r2SCAN meta-GGA predicts that Mo on Zn's site in MgZn3Se4 [P-43m] (an ordered alloy) has a d_NN(Mo–Se) at q = +2 of 2.46 Å, an off-centre displacement of the Mo atom at charge +2 of 0.02 Å, a d_NN(Mo–Se) at q = +1 of 2.53 Å, an off-centre displacement of the Mo atom at charge +1 of 0.02 Å, a d_NN(Mo–Se) at q = -1 of 2.66 Å and an off-centre displacement of the Mo atom at charge -1 of 0.03 Å.